formula	symmetry	system	functional	remark	result
OH-terminated a-SiO2, 4.1 OH/nm²	-	etch step (*O)3Si(OH) + HBr(g) → (*O)3SiBr + H2O(g) (HBr replacing OH), initial d(Si–O) = 1.59, 1.61, 1.64, 1.65 Å at one Si site, 1.45 nm² supercell	transition-state theory on ωB97M-V//r2SCAN+rVV10	r2SCAN+rVV10 missed its lab check on barriers; a lower path may exist; one patch of a glass that a learned potential made; one site of one small amorphous model; the surface is metastable, as it has a lower form	base-10 logarithm of the forward rate per unoccupied site in s⁻¹, from the gas at 1 Torr, 25 °C -14.9; base-10 logarithm of the forward rate per unoccupied site in s⁻¹, from the gas at 1 Torr, 250 °C -7.4; base-10 logarithm of the forward rate per unoccupied site in s⁻¹, from the gas at 1 Torr, 600 °C -3.3; log10 of the rate coefficient in s⁻¹ for crossing the activation barrier from the adsorbed state, 25 °C -10.1; log10 of the rate coefficient in s⁻¹ for crossing the activation barrier from the adsorbed state, 250 °C -0.2; log10 of the rate coefficient in s⁻¹ for crossing the activation barrier from the adsorbed state, 600 °C 5.1
amorphous SiCN:H dielectric whose H atomic fraction is 39% (represented by Si36N22C28H54)	-	reaction Si-H + H2O → Si-OH + H2 of one molecule with one Si-H bond, one representative site: d(Si–H) = 1.5 Å, attacked Si neighbors 1 H + 1 N + 2 C, leaving H neighbors 1 Si	r2SCAN+rVV10	this method missed its lab check on reaction energies; the glass is a bond-switching model	change in Gibbs free energy for reaction plus byproduct release to the gas at 1 bar per gaseous species and 25 °C -1.12 eV; change in Gibbs free energy for reaction plus byproduct release to the gas at 1 bar per gaseous species and 400 °C -1.01 eV; change in Gibbs free energy for reaction plus byproduct release to the gas at 1 bar per gaseous species and 900 °C -0.91 eV
carbon (C)	Fd-3m	interstitial Mg atom, q = +2, defect density 1×10²⁰ cm⁻³, RTA at 300 K, without phonon-carrier scattering	PBEsol (partly with r2SCAN force constants) + T-matrix and Boltzmann transport	the same calculation in r2SCAN missed its lab check on dopants that give free carriers; from a small supercell, whose images affect the defect strongly	upper cutoff frequency for 50% of the cumulative phonon thermal conductivity 4.2 THz; phonon MFP at 50% thermal conductivity accumulation 2600 nm
wolfram (W)	Pm-3n	one oxygen atom captured by a single vacancy, the lowest of the inequivalent W sites, O next to 4 W, including the vacancy's formation, O taken from O2 gas	r2SCAN	not checked against measurements	E_sol (no ZPE) 1.69 eV; ZPE-corrected solution energy 1.71 eV
monoclinic (P21/c) HfO2 with Sr on 6.25% of the cation sites and compensating vacancies on 3.12% of the O sites, with the dopants filling adjacent cation planes in turn, normal to the polar phase's b axis	-	stress-free, Hf30Sr2O62 cell	LDA	-	one third of the trace of the static dielectric tensor at fixed strain 17.3; smallest principal static relative permittivity, strain-clamped 14.4; intermediate principal low-frequency dielectric constant at constant strain, ionic plus electronic 17.9; ε_max^S (static, largest principal value) 19.4
CaPtGa	Pnma	r2SCAN-relaxed structure, b < a < c	LAK + Boltzmann transport with a constant mean free path	not checked against measurements	Δρ_⊥/ρ_0 (orbital, averaged over three axes, Bλ = 100 T·nm) 4.0 %; Δρ_⊥/ρ_0 (orbital, averaged over three axes, Bλ = 1000 T·nm) 74 %; longitudinal Lorentz-force magnetoresistance Δρ/ρ_0 (three-axis mean, B × mean free path = 100 T nm) 2.1 %; longitudinal Lorentz-force magnetoresistance Δρ/ρ_0 (three-axis mean, B × mean free path = 1000 T nm) 33 %
third intermediate in the aqueous cleavage of the Al-O bond of Al(OH)2(H2O)-OSi(OH)3 (a cluster model of a silicate of Al) by HF2⁻ with NH4⁺	-	3 further explicit waters, etchant at 1 mol/L, its parts already together, a path on which the metal first binds the new group; at this point: with the bond whole and a new group other than water on the metal	B3LYP-D4/C-PCM	-	internuclear distance of the scissile Al–O bond to the leaving group 2.087 Å
an isolated pair of neutral Al and Sn atoms	-	lowest electronic state found, relative to the separate atoms	scalar-relativistic Hartree-Fock	not checked against measurements	interaction energy at a separation of 0.2 Å 11490.1 eV; interaction energy at a separation of 0.25 Å 7080.7 eV; interaction energy at a separation of 0.3 Å 4709.0 eV; interaction energy at a separation of 0.35 Å 3285.2 eV; interaction energy at a separation of 0.45 Å 1671.1 eV; interaction energy at a separation of 0.5 Å 1232.9 eV
amorphous In-Ga-Zn-O (In:Ga:Zn = 10:1:1)	-	O atom (bonded to 4 In at 2.08 to 2.48 Å), melt-quench model no. 3, without defects	HSE06 on r2SCAN geometries	such values missed their lab check; a learned potential made the glass	oxygen-17 quadrupolar coupling C_Q -3.25 MHz
clean AlAs(110)	-	gain peak (mostly the antisymmetric C-H stretch of CH3 bonded to C; the 2nd highest in wavenumber of 3 such) in the infrared difference spectrum (after less before, reacting groups only, field normal to the surface, 20 cm-1 line width) of the step AsH2C(CH3)3(g) → AsHC(CH3)3* + H* (at two bonded surface atoms (bare Al and bare As)), in-plane cell area of 1.4 nm²	r2SCAN+rVV10	not checked against measurements; the product may have lower forms	gain in integrated IR intensity per cell, taken as that of one line of matching height 14 km/mol
gas-phase reaction MoOBr3 → MoBr3 + O	-	-	a collision-limit estimate on r2SCAN-D4//PBE0-D3(BJ)	not checked against measurements	log10 of an upper bound on the high-pressure rate constant in s⁻¹ at 200 °C -51.3; log10 of an upper bound on the high-pressure rate constant in s⁻¹ at 300 °C -39.4; log10 of an upper bound on the high-pressure rate constant in s⁻¹ at 400 °C -31.1
titanium-doped HfO2, antipolar orthorhombic phase (Pbca), dopant concentration 3.12% of cation sites	-	fully relaxed, single Hf31TiO64 SQS	PBEsol	not checked against measurements	E − E_Pca2_1 -16.0 meV per formula unit
N_O defect in amorphous InGaZnO4 with a low mass density of 4.75 g cm⁻³	-	threefold O site in the pristine host with Ga at 1.80 Å and Zn at 1.91 and 2.10 Å, E_F = E_C, ½N2 and ½O2 as references	DD-PBE0	a learned potential made the glass; not checked against measurements, and a related check on crystals missed; one site in one model	E^f (q = +1) 6.57 eV; E^f (q = -1) 3.40 eV
surface-fluorinated monoclinic HfO2(001) bearing 7.6 bridging fluorine atoms per square nanometer	-	surface O atom (bonded to 2 Hf, and to Si of the adsorbate; level with the adsorbate-free surface's top heavy atom) beside reacted SiMe3Cl (split into C3H9Si (on O) and Cl (on Hf)), areal coverage of 0.95 per square nanometer	r2SCAN+rVV10	one of several forms of this termination; the surface is metastable, as it has a lower form; other products may be lower	d_O-Hf 2.12 Å; r(O_surf–Si_ads) 1.72 Å
unsupported (101) nanosheet comprising 3 cationic layers of t-Hf0.5Zr0.5O2 (P42/nmc)	-	indices based on a 3.6 × 3.6 × 5.2 Å unit cell, layered Hf/Zr ordering, bare surfaces	PBEsol on r2SCAN+rVV10 geometries	not checked against measurements	bulk energy of the parent phase with respect to monoclinic P21/c bulk 106.6 meV per cation
amorphous In-Ga-Zn-O (In:Ga:Zn = 1:1:2)	-	In atom (bonded to 6 O; 3.97 Å from the defect) at an O vacancy holding one H (charge +1; as H on metal; the missing O was bonded to 3 In and 1 Zn; nearest metals Zn at 1.9 Å, In at 2.2 Å, In at 2.3 Å, In at 2.7 Å and Zn at 3.6 Å)	HSE06 on r2SCAN geometries	such values missed their lab check, which had only other elements; a learned potential made the glass; includes a lasting rearrangement of the glass	¹¹⁵In NQCC (C_Q) -142 MHz
CH3CHCHC adsorbed on the Ru (10-11) facet	-	-	RPBE//rev-vdW-DF2	the same calculation in rev-vdW-DF2 missed its lab check	E_form using CH4 gas and H2 gas as references 3.67 eV
reaction Ni(CO)4* → Ni(CO)3* + CO* on Ni/Si-terminated NiSi(111) precovered with 2.6 H per nm²	-	in-plane cell area 1.16 nm²	optB88-vdW//rev-vdW-DF2	the same calculation in rev-vdW-DF2 missed its lab check on clean surfaces' barriers; only an estimate, as no saddle converged; the clean surface's value is doubtful	ΔE_TS relative to the clean surface (gas-phase reference for both) 0.02 eV
Ni5Al3	Cmmm	jump of one host Al atom into a neighboring Al vacancy, 3.31 Å jump with fractional vector 0.5, 0.06, 0, from the 4j Al site to an equivalent one, with the a axis shorter than b	RPBE + a wind-force scattering model	the same calculation in r2SCAN missed its lab check; its sign is often wrong in transition metals	electron-wind coefficient K = Z*_wind ρ for current along the jump (negative for a push along the electron flow) 78 μΩ cm
amorphous ternary oxide containing gallium and zinc in a mole ratio of 5 to 1	-	O atom (bonded to 3 Ga; to 4 Ga without the defect; 2.40 Å from the defect) at an O vacancy holding two H (charge +2; as one H on metal and a hydroxyl; the missing O was bonded to 2 Ga and 2 Zn; nearest metals Ga at 1.8 Å, Zn at 2.2 Å, Ga at 2.3 Å, Zn at 2.5 Å and Ga at 3.2 Å)	r2SCAN	not checked against measurements; a learned potential made the glass; without the cell's charged background, about 0.2 eV higher per unit of positive charge; with the core hole its sign may differ	ΔE_B(O 1s, initial state) with respect to the pristine-film O average 0.17 eV; initial-state O 1s core-level binding energy shift relative to the same atom in the defect-free structure 0.35 eV
CH3C(CH3)N_ads → CH3C(CH2)N_ads + H_ads on silicon-terminated TaSi2(10-12)	-	-	optB88-vdW//rev-vdW-DF2	the same calculation in rev-vdW-DF2 missed its lab check	E_a from the adsorbed reactant 1.13 eV
gaseous Mo(EtCp)H2⁻	-	quintet, anion of: (ethylcyclopentadienyl)dihydridomolybdenum	PBE0-D3(BJ)//ωB97X-D3(BJ)	a ground state's spin is unsure	triplet–quintet electronic energy gap, E(triplet) − E(quintet) 0.17 eV
niobium monoarsenide (NbAs)	I4_1md	freestanding (001) thin film (t = 1.18 nm), asymmetric slab of 8 atomic layers, ordered Cl adlayer (8.3 atoms/nm²) on the Nb-terminated top surface	RPBE on rescaled r2SCAN geometries	-	density of states at the Fermi energy per conductor atom 0.506 states/(eV atom)
interstitial C at the asymmetric Σ51 (1 -4 0)/(-10 -2 7) GB (48.9°) in bcc Mo	-	MLFF-screened site, rank 37 out of 123 counting from the most stable, areal solute concentration 0.81 atoms/nm²	r2SCAN	not checked against measurements; the solute changed the boundary's structure	E_seg relative to the most stable site in bulk Mo (negative if bound) -1.44 eV